Task: estimate the r²SCAN result for CaZrSe₃ (calcium zirconium selenide) [#62] (on the lattice of SrZrSe3).
Answer: hole mass (harmonic mean over directions) 0.617 m_e

Q: What does rSCAN give for AgF₂H [#166] (+2% biaxial strain in the (0001) plane, other dimensions held) (remark: doubtful)?
A: The hole mass (harmonic mean over directions) is 5.795 m_e.

Task: estimate the r²SCAN result for CdTiCl₆ [#148] (remark: doubtful).
Answer: hole mass (harmonic mean over directions) 1.442 m_e

Task: estimate the MS1 result for Na4MgSi2Se6 [C2] (-3% uniaxial strain along [100], other dimensions held) (remark: doubtful).
Answer: hole mass (harmonic mean over directions) 1.510 m_e

Task: estimate the r²SCAN+D3(BJ) result for Ca₆SO₂Cl₆ [#162].
Answer: hole mass (harmonic mean over directions) 1.373 m_e, shear modulus (Hill average) 14.94 GPa, Young's modulus (Hill average) 38.28 GPa, elastic constant C11 76.58 GPa and elastic constant C12 28.58 GPa

Task: estimate the r²SCAN result for ordered Hf₀.₅Zr₀.₅SnS₄ [#12].
Answer: hole mass (harmonic mean over directions) 0.734 m_e

Task: estimate the DFT-LDA result for Sc₂AlBN₄ [#6] (on the lattice of Ga2AlBN4).
Answer: hole mass (harmonic mean over directions) 0.903 m_e

Q: What does GGA-PBEsol give for Y2HfO5 [Cmcm] (+1.2% biaxial strain in the (001) plane)?
A: The hole mass (harmonic mean over directions) is 1.667 m_e, the energy relative to the unstrained cell is 3.913 meV/atom and the mean in-plane stress, positive in tension is 3.602 GPa.

Task: estimate the GGA-PBEsol result for SrTaNO₂ [#26] (remark: doubtful).
Answer: hole mass (harmonic mean over directions) 0.701 m_e

Q: What does GGA-PBEsol give for HfSiO4 [I41/amd] (-1% uniaxial strain along [001]) (remark: doubtful: two programs disagree under PBEsol)?
A: The hole mass (harmonic mean over directions) is 2.173 m_e.

Q: What does DFT-LDA give for PbSO₃ (lead sulphite) [#11]?
A: The hole mass (harmonic mean over directions) is 2.801 m_e.

Task: estimate the GGA-PBEsol result for CuInSi₂O₆ [#146] (remark: doubtful: the gap is so narrow that the bands may be inverted).
Answer: hole mass (harmonic mean over directions) 3.998 m_e

Task: estimate the r²SCAN result for keatite (silicon(IV) oxide) (remark: doubtful).
Answer: hole mass (harmonic mean over directions) 3.156 m_e

Q: What does mBEEF give for IrPTe [#14]?
A: The hole mass (harmonic mean over directions) is 0.340 m_e.

Q: What does DFT-LDA give for ordered In₀.₂₅Ga₀.₇₅P [#115]?
A: The hole mass (harmonic mean over directions) is 0.182 m_e.

Q: What does MN15-L give for Zn₃Se₂Te [#119] (+3% uniaxial strain along [100])?
A: The hole mass (harmonic mean over directions) is 0.288 m_e and the median energy of the optical transitions is 5.404 eV.